{"compound": "alpha-quartz SiO2", "space_group": "P3221", "system": "S on O's site, charge +1, spin 1/2, about C1 symmetry, nucleus: O with 2 Si at 1.62 Å, 3.31 Å from the atom with the most spin", "method": "HSE", "p-orbital spin population in the atom's PAW sphere [electrons]": 0.009}
{"compound": "HfO2", "space_group": "Pca2_1", "system": "nitrogen substitutional on oxygen, charge 0, spin 1/2, on the O site with 3 Hf at a mean 2.10 Å, about C1 symmetry, nucleus: O with 4 Hf at 2.13 to 2.24 Å, 2.78 Å from the atom with the most spin", "method": "HSE", "remark": "the electron may be partly the host's own", "p-orbital spin population in the atom's PAW sphere [electrons]": 0.019}
{"compound": "bixbyite In2O3", "system": "magnesium substitutional on indium paired with a fluorine substitutional on oxygen, charge +1, spin 1/2, on the In site with 6 O at a mean 2.18 Å, about C1 symmetry, nucleus: O with 2 In at 2.19 to 2.29 Å and 1 Mg at 2.22 Å, with the most spin", "method": "HSE", "p-orbital spin population in the atom's PAW sphere [electrons]": 0.651}
{"compound": "β-Si3N4", "system": "oxygen interstitial paired with a phosphorus substitutional on silicon, charge 0, spin 1/2, about Cs symmetry, nucleus: N with 2 Si at 1.72 Å, with the most spin", "method": "HSE", "p-orbital spin population in the atom's PAW sphere [electrons]": 0.511}
{"compound": "Si2N2O", "space_group": "Cmc2_1", "system": "zinc substitutional on silicon, charge +1, spin 3/2, about C1 symmetry, nucleus: O with 2 Si at 1.61 to 1.64 Å, 3.57 Å from the atom with the most spin", "method": "HSE", "remark": "not fully relaxed", "p-orbital spin population in the atom's PAW sphere [electrons]": 0.022}
{"compound": "α-Al2O3", "space_group": "R-3c", "system": "oxygen-site vacancy paired with a silicon substitutional on aluminum, charge -2, spin 1/2, about C1 symmetry, nucleus: O with 4 Al at 1.84 to 2.16 Å, 3.29 Å from the atom with the most spin", "method": "HSE", "p-orbital spin population in the atom's PAW sphere [electrons]": 0.012}
{"compound": "monoclinic ZrO2", "system": "chlorine substitutional on oxygen, charge +2, spin 1/2, on the O site with 3 Zr at a mean 2.09 Å, about C1 symmetry, nucleus: O with 3 Zr at 2.06 to 2.15 Å, 2.66 Å from the atom with the most spin", "method": "HSE", "remark": "this charge is never the stable one", "p-orbital spin population in the atom's PAW sphere [electrons]": 0.027}
{"compound": "InGaZnO4", "space_group": "P2/m", "system": "gallium-site vacancy paired with a hafnium substitutional on indium, Ga and Zn ordered in rows, charge -1, spin 1/2, on the In site with 6 O at a mean 2.19 Å, about C1 symmetry, nucleus: O with 2 Ga at 1.89 to 1.91 Å and 1 Zn at 2.00 Å, 2.59 Å from the atom with the most spin", "method": "HSE", "p-orbital spin population in the atom's PAW sphere [electrons]": 0.032}
{"compound": "rutile TiO2", "space_group": "P4_2/mnm", "system": "gallium substitutional on titanium, charge +1, spin 1, about Cs symmetry, nucleus: O with 3 Ti at 1.92 to 2.09 Å, 2.71 Å from the atom with the most spin, mean of 2 alike", "method": "HSE", "p-orbital spin population in the atom's PAW sphere [electrons]": 0.056}
{"compound": "wurtzite GaN", "space_group": "P63mc", "system": "B on Ga's site next to interstitial N, charge +1, spin 1, about Cs symmetry, nucleus: N with 1 N at 1.27 Å and 2 Ga at 1.96 Å, part of the defect, 1.27 Å from the atom with the most spin", "method": "HSE", "p-orbital spin population in the atom's PAW sphere [electrons]": 0.507}
{"compound": "wurtzite ZnO", "space_group": "P63mc", "system": "As on O's site, charge 0, spin 1/2, about Cs symmetry, nucleus: O with 4 Zn at 1.97 to 1.98 Å, 3.21 Å from the atom with the most spin", "method": "HSE", "p-orbital spin population in the atom's PAW sphere [electrons]": 0.048}
{"compound": "wurtzite AlN", "space_group": "P63mc", "system": "C on N's site next to a vacancy of N, charge +1, spin 1/2, about Cs symmetry, nucleus: N with 4 Al at 1.89 to 1.92 Å, 3.7 Å from the atom with the most spin", "method": "HSE", "p-orbital spin population in the atom's PAW sphere [electrons]": 0.022}